DFT results

Q: What does PBEsol + Boltzmann transport with a constant mean free path give for Nb5Pd4P4 (space group I4/m) (r2SCAN structure) (remark: the same calculation in r2SCAN missed its lab check)?
A: The 295 K ordinary Hall coeff. (low field, B along a, − for electrons, + for holes) is 1.60 ×10⁻¹⁰ m³/C, the ordinary part of the weak-field Hall coefficient at 295 K for H//c (R_H < 0 if electron-like) is 5.94 ×10⁻¹⁰ m³/C and the ordinary Hall coefficient R_0 in the weak-field limit at 295 K, averaged over directions (negative for electron-like carriers) is 3.05 ×10⁻¹⁰ m³/C.

Task: estimate the r2SCAN+rVV10 result for Zr(NEtMe)4 adsorbed on Mo(110), with half a layer of O in threefold hollows (2×1) (molecularly adsorbed at 0.55 per nm²) (remark: not checked against measurements; at best metastable, as a reacted form is lower in r2SCAN+rVV10).
Answer: E_ads (negative for stable adsorption) -2.49 eV

Q: What does CCSD(T) with measured sublimation enthalpies and rev-vdW-DF2's formation energy of the solid give for the reaction 5 Ta(CH3)3Cl2(g) + 32 SiHCl3(g) → Ta5Si3(s) + 15 SiCl3CH3(g) + 14 SiCl4(g) + 27/2 H2(g) + 5 HCl(g)?
A: The 298 K reaction enthalpy is -14.30 eV.

Task: estimate the DFT (r2SCAN) result for a Ga atom (neighbours O at 1.80, 1.81, 1.89 and 1.89 Å; nearest metal Ga at 3.09 Å; 2.49 Å from the defect) at interstitial H (charge 0; as H on metal; nearest metals Zn at 1.9 Å, Zn at 2.5 Å, Ga at 2.5 Å, Zn at 2.7 Å and Ga at 3.0 Å) in amorphous In-Ga-Zn oxide (In:Ga:Zn = 1:3:2) (remark: a learned potential made the glass; the structure isn't a minimum in HSE06; this form is never the stable one in HSE06).
Answer: s-projected atomic spin population (PAW sphere) -0.003 electrons, p contribution to the atom's net spin in its projector augmented-wave (PAW) sphere -0.004 electrons and d-projected spin population within the atomic PAW sphere 0.000 electrons

Q: What does ωB97X-D3(BJ) give for the gas-phase reaction of WF₆ with HN(CH₃)₂ to form W(N(CH₃)₂)F₅ by proton transfer and HF elimination?
A: The distance between the W and F atoms of the reacting bond in the first reactant is 1.84 Å, the W–F Mayer bond order in the first reactant (reacting bond) is 1.09, the net charge on the W atom in reactant 1 by Hirshfeld partitioning is 0.99 e, the H–N interatomic distance for the bond undergoing reaction in the second reactant is 1.01 Å and the Mayer bond order of the reacting H-N bond in the second reactant is 0.98.

Q: What does r2SCAN + Boltzmann transport give for D513 Ni2Al3(11-20) with one adsorbed O atom per cell (lateral cell area of 135 Å²) (remark: this method missed its lab check on pure metals)?
A: The diffusivity of surface scattering, 1 - p (0 if perfectly specular) is 0.389, the resistivity increase due to surface scattering times film thickness, per surface, for thick films, averaged over the direction of current flow is 11.82 μΩ cm nm, the dρ/d(1/t) per surface in the thick-film limit, J ∥ [0001] is 14.61 μΩ cm nm, the dρ/d(1/t) per surface in the thick-film limit, J ∥ [11̄00] is 9.04 μΩ cm nm, the per-defect diffuse scattering cross section is 41.2 Å² and the Δ(ρt)/n_d with n_d in nm⁻² (clean surface as reference) is 12.52 μΩ cm nm.

Q: What does DFT (r2SCAN) give for a Zn atom (bonded to 3 O; to 4 O without the defect; 2.41 Å from the defect) at an O vacancy (charge 0; the missing O was bonded to 1 In, 1 Ga and 1 Zn; nearest metals In at 1.7 Å, Ga at 1.7 Å, Zn at 2.4 Å, Ga at 3.0 Å and Zn at 3.7 Å) in amorphous InGaZnO4 of low density (4.75 g/cm³) (remark: not checked against measurements; a learned potential made the glass; with the core hole its sign may differ)?
A: The initial-state contribution to the Zn 1s binding energy shift from the average over Zn atoms in the defect-free film is 0.36 eV and the change in the atom's initial-state Zn 1s binding energy on introducing the defect is 0.88 eV.

Q: What does DFT-PBEsol give for O-deficient monoclinic ZrO₂ (P21/c) with 1.56% of O sites vacant and uncompensated (clamping: polar-phase (111) plane at +2% biaxial strain, orientation: lowest in energy for this phase, cell: Zr₃₂O₆₃) (remark: not checked against measurements)?
A: The average clamped static dielectric constant is 22.2, the ε_⊥ at constant strain (long axis ≈55°, twofold axis ≈55° to the film normal, normal within the obtuse monoclinic angle) is 22.9, the tr(ε_∞)/3 is 5.73, the smallest eigenvalue of the static ε_r tensor at zero strain change is 18.3, the intermediate principal value of the clamped static dielectric tensor is 23.7 and the greatest principal value of the static relative permittivity tensor at zero strain change is 24.6.

Q: What does r2SCAN with HSE06 band edges give for P in an interstitial position in cubic Dy₂O₃ (remark: a lower state may be missing; an unsure finite-size correction; the host's gap may be too narrow; 4f levels left out)?
A: The (5+/3+) level relative to the valence band maximum is 2.06 eV, the (5+/3+) level's depth below the conduction band minimum is 3.39 eV, the (3+/+) level relative to the valence band maximum is 3.24 eV and the (3+/+) level's depth below the conduction band minimum is 2.21 eV.

Q: What does r2SCAN with semicore states give for a Zn atom (bonded to 4 O at 1.90 to 2.16 Å) in amorphous ternary oxide containing indium and zinc in a mole ratio of 1 to 1 (defect-free, melt-quenched sample 2) (remark: such values missed their lab check; a learned potential made the glass)?
A: The QCC C_Q for Zn-67 is 35.5 MHz.

Task: estimate the DFT (r2SCAN) result for Sn diffusion by exchange with a vacancy in TiSi₂ (space group Fddd, orthorhombic) (substitutional on the Si site, paired with V_Si, lattice parameters a < b < c).
Answer: QTAIM charge of Sn in the ground-state configuration -0.28 e, μ(Sn) in the lowest-energy state 0.0 Bohr magnetons, ground-state relaxation volume 9.1 Å^3, shortest Sn-Ti distance in the lowest-energy state 2.63 Å and shortest Sn-Si distance in the lowest-energy state 2.74 Å

Q: What does DFT (r2SCAN) give for an In atom (neighbours O at 2.06, 2.13, 2.16, 2.19 and 2.22 Å; nearest metal In at 3.22 Å; 2.58 Å from the defect) at an O vacancy holding one H (charge 0; as H on metal; the missing O was bonded to 4 In; nearest metals In at 2.1 Å, In at 2.1 Å, In at 2.6 Å, In at 2.6 Å and In at 2.9 Å) in a-InGaZnO (In:Ga:Zn = 3:1:1) (remark: a learned potential made the glass; it may ionize in a larger cell; this form is never the stable one in HSE06)?
A: The s-projected atomic spin population (PAW sphere) is 0.010 electrons, the p contribution to the atom's net spin in its projector augmented-wave (PAW) sphere is 0.008 electrons and the d-projected spin population within the atomic PAW sphere is 0.006 electrons.